First-principles data

r2SCAN on HSE06 geometries predicts that gallium-site platinum in GaN (gallium mononitride) (charge +2, spin 1/2, about Cs symmetry, nucleus: Ga with 4 N at 1.92 to 2.01 Å, 3.21 Å from the atom with the most spin, mean of 4 alike) has a ⁶⁹Ga quadrupole coupling constant of 24.9 MHz and a ∫(ρ↑ − ρ↓) dV over the atom's Voronoi cell of -0.001 electrons. DD-PBE0 on HSE06 geometries predicts that a defect pair of gallium-site silicon and gallium-site beryllium in beta-gallium sesquioxide (charge +1, spin 1/2, on the Ga site with 4 O at a mean 1.84 Å and the Ga site with 4 O at a mean 1.84 Å, about Cs symmetry, nucleus: Ga with 6 O at 1.92 to 2.08 Å, 4.2 Å from the atom with the most spin, mean of 2 alike) has a ⁶⁹Ga quadrupole coupling constant of 21.4 MHz and a ∫(ρ↑ − ρ↓) dV over the atom's Voronoi cell of 0.000 electrons.